Simulation summary

Formula  Symmetry  Theory  Result
Sr2PtSnO6  P21/c  r²SCAN  stiffness matrix element C11 252 GPa; stiffness matrix element C12 137 GPa; stiffness matrix element C13 130 GPa; stiffness matrix element C22 246 GPa; stiffness matrix element C23 101 GPa; stiffness matrix element C33 284 GPa
monoclinic MnUF6·3H2O  #15  r2SCAN+U  stiffness matrix element C46 -3.0 GPa
triclinic titanium niobate (TiNb2O7)  #1  r²SCAN  stiffness matrix element C24 1.8 GPa; stiffness matrix element C25 -0.1 GPa; stiffness matrix element C26 -0.5 GPa; stiffness matrix element C34 9.7 GPa; stiffness matrix element C35 -0.1 GPa; stiffness matrix element C36 0.1 GPa
triclinic C14H20N2O10  #2  r2SCAN+rVV10  stiffness matrix element C44 10.3 GPa; stiffness matrix element C55 12.7 GPa; stiffness matrix element C66 11.8 GPa; stiffness matrix element C14 3.2 GPa; stiffness matrix element C15 -0.1 GPa; stiffness matrix element C16 5.7 GPa
triclinic Mg2Y13  #2  r²SCAN  stiffness matrix element C45 2.5 GPa; stiffness matrix element C46 5.5 GPa; stiffness matrix element C56 0.1 GPa
Ba2Zn2Bi3  Cmcm  r2SCAN+rVV10  stiffness matrix element C44 18.1 GPa; stiffness matrix element C55 27.0 GPa; stiffness matrix element C66 8.4 GPa
triclinic C12H13NO4  #2  r2SCAN+rVV10  stiffness matrix element C24 2.2 GPa; stiffness matrix element C25 2.4 GPa; stiffness matrix element C26 1.7 GPa; stiffness matrix element C34 -0.8 GPa; stiffness matrix element C35 3.3 GPa; stiffness matrix element C36 -0.7 GPa
monoclinic Ho3NdS6  #11  r²SCAN  stiffness matrix element C44 39.8 GPa; stiffness matrix element C55 37.9 GPa; stiffness matrix element C66 26.5 GPa; stiffness matrix element C15 0.1 GPa; stiffness matrix element C25 -1.0 GPa; stiffness matrix element C35 -9.5 GPa
HfTiMoPd  P4mm  r²SCAN  stiffness matrix element C11 263 GPa; stiffness matrix element C12 134 GPa; stiffness matrix element C13 109 GPa; stiffness matrix element C33 272 GPa; stiffness matrix element C44 42.6 GPa; stiffness matrix element C66 51.6 GPa
Mg3SiO4F2  Pnma  r²SCAN  stiffness matrix element C44 80.4 GPa; stiffness matrix element C55 68.4 GPa; stiffness matrix element C66 59.9 GPa
tetragonal Au2MnSn  #123  r²SCAN  stiffness matrix element C11 115 GPa; stiffness matrix element C12 92.6 GPa; stiffness matrix element C13 96.8 GPa; stiffness matrix element C33 104 GPa; stiffness matrix element C44 32.4 GPa; stiffness matrix element C66 27.5 GPa
Chevrel phase LuMo6S8  -  r²SCAN  stiffness matrix element C15 6.8 GPa
triclinic Ag2BaF8Ga  #2  r²SCAN  stiffness matrix element C24 -10.2 GPa; stiffness matrix element C25 3.7 GPa; stiffness matrix element C26 -14.9 GPa; stiffness matrix element C34 -17.5 GPa; stiffness matrix element C35 -11.8 GPa; stiffness matrix element C36 -6.7 GPa
BaAu2Al2  C2/c  r²SCAN  stiffness matrix element C11 97.5 GPa; stiffness matrix element C12 69.5 GPa; stiffness matrix element C13 50.4 GPa; stiffness matrix element C22 82.1 GPa; stiffness matrix element C23 50.0 GPa; stiffness matrix element C33 87.1 GPa
tetragonal FeNiO6Te  #102  r2SCAN+U  stiffness matrix element C11 231 GPa; stiffness matrix element C12 154 GPa; stiffness matrix element C13 134 GPa; stiffness matrix element C33 383 GPa; stiffness matrix element C44 63.2 GPa; stiffness matrix element C66 170 GPa
Y6AsP2Se3  C2/m  r²SCAN  stiffness matrix element C11 183 GPa; stiffness matrix element C12 29.5 GPa; stiffness matrix element C13 34.2 GPa; stiffness matrix element C22 156 GPa; stiffness matrix element C23 69.0 GPa; stiffness matrix element C33 147 GPa